Calculated properties

crystal & symmetry & case & functional & remark & result \\
\hline
ScBaSi & P4/nmm & - & PBEsol & - & density of states within about 0.2 eV of the Fermi level 0.988 states/eV per atom \\
RuLaK$_2$O$_6$ & Fm$\bar{3}$m & barium replacing potassium (BaK), 1/6 substitution & BLYP & - & density of states within about 0.4 eV of the Fermi level 0.542 states/eV per atom \\
BaSeS & Cc & - & PET-OMAD-S+D3(BJ) (machine-learned potential) & - & bulk modulus 36 GPa \\
FeCo2PtNi4 & Pmmm & - & optB86b-vdW & - & density of states within about 0.4 eV of the Fermi level 1.155 states/eV per atom; spin polarisation near the Fermi level -56.06 %; largest spin moment on one atom 2.701 μB \\
SnRh$_2$Y$_3$ & P4/mmm & (101) slab, 9.7-Å-thick slab & vdW-DF-cx & doubtful: it includes the strain energy of another functional's geometry & surface energy 1.60 J/m² \\
Ta$_5$Si$_3$ & Fmmm & bismuth replacing silicon (BiSi) (9-fold site), 1/12 substitution & MACE-MPA-0 (machine-learned potential) & - & substitution energy 4.63 eV \\
PuOsB4 & Cmmm & Ru substituting for Os, 1 in 4 & PBEsol & not the ground state & lattice constant a 7.325 Å; lattice constant b 9.381 Å; lattice constant c 3.486 Å; mean distance from the doped site to its 10 nearest neighbours 2.317 Å; change in volume per atom -0.213 % \\
Rh$_3$NbTi$_2$ & P4/mmm & (110) slab, 6.2-Å-thick slab & r2SCAN+SOC & - & work function 4.28 eV \\
MnScSi & P4/nmm & (001) slab, 13.3-Å-thick slab & PBEsol & - & density of states within about 0.2 eV of the Fermi level 0.635 states/eV per atom; spin polarisation near the Fermi level -16.90 %; largest spin moment on one atom 1.904 μB \\
phi-AgIn2 & I4/mcm & (100) surface, 13.6 Å film & HSE06 & doubtful: it includes the strain energy of another functional's geometry & surface energy 0.66 J/m² \\
L12 Cu$_3$Pd & Pm$\bar{3}$m & yttrium replacing palladium (YPd), 1/8 substitution & PBEsol & - & density of states within about 0.4 eV of the Fermi level 0.362 states/eV per atom \\
Mg3PdZn & - & (110) film, about 9 Å thick (on the ordered crystal's own axes), with Al for the outermost Mg & PBEsol & - & density of states within about 0.2 eV of the Fermi level 0.353 states/eV per atom \\